Ir₄YGe₆(001) [I4̄2m, #121], film thickness 8.9 Å
functional: DFT (PBEsol)
surface energy per unit area: 1.33 J m-2

Fe₂V₆Zr [C2/m, #12]
functional: DFT (r2SCAN)
mass density: 7.035 g cm⁻³
average nearest-neighbour interatomic distance: 2.510 Å
length of lattice vector a: 9.598 Å
unit cell dimension b: 2.960 Å
lattice constant c: 9.024 Å
conventional-cell β: 110.5 degrees

NbWMo2Si8 [I4/mmm], neutral W-on-Mo antisite, 24-atom cell
functional: hybrid DFT (HSE06)
density of states within about 0.4 eV of the Fermi energy: 0.183 states/eV per atom

Cs₂PSe₅ [P1̄, #2]
functional: DFT (r2SCAN)
length of lattice vector a: 7.499 Å
unit cell dimension b: 7.623 Å
lattice constant c: 10.33 Å

AlCu₅(101̄0) [P6̄2m, #189], film thickness 3.8 Å
functional: DFT (r2SCAN)
electron work function: 4.27 eV

LiHSe (lithium hydrogen selenide) [Ama2, #40]
functional: MS1
average volume per atom: 18.2 A^3/atom

Ag3SnSe3 [R-3], neutral Sn-on-Ag antisite, 28-atom cell, from the pure elements
functional: vdW-DF
remark: doubtful: it includes the strain energy of another functional's geometry
formation energy E_f: -0.08 eV

GaAl₂WHf₂ [C2/m, #12]
functional: DFT (LDA)
remark: doubtful: it includes the strain energy of another functional's geometry
energy relative to the composition-weighted average of Hf₂WAl₃ and Hf₂WGa₃ in their R3̄m forms: -6.657 meV atom⁻¹